Within HSE06 without dispersion (on r²SCAN+rVV10's structures), CrOF (Pmmn) (scheme: MBD-FI, parts: layers) is found to have an exfoliation energy in HSE06 without a dispersion term of -3.7 meV/Å². C6H5N3 (No. 33) was studied in DFT (r2SCAN), where its shear modulus equals 3 GPa and its Young's modulus equals 7 GPa. Al2SiSe (I-42d) was studied in r²SCANh, where its volume equals 23.3 Å³/atom. ordered Mg0.125Zn0.875O2 (No. 148) was studied in r²SCANh, where its volume equals 9.5 Å³/atom. Pd2AuH2 (I4/mmm) was studied in DFT (r2SCAN), where its formation energy equals -0.09 eV/atom. Y4Pt3Ga (No. 25) was studied in DFT (r2SCAN), where its formation energy equals -1.19 eV/atom. Within DFT (r2SCAN), Mg2CdZnS4 (No. 121) is found to have a density of 3.29 g/cm³, an energy above competing phases of 20 meV/atom and a cohesive energy of 3.48 eV/atom. Within r²SCAN+rVV10, Y3CuSn2 (Pnma) is found to have a volume of 25.7 Å³/atom.